{"formula": "ordered Cs3OBr0.5I0.5", "sg": "#123", "xc": "PBE+D3(BJ)", "volume per atom [Å³ per atom]": 40.5}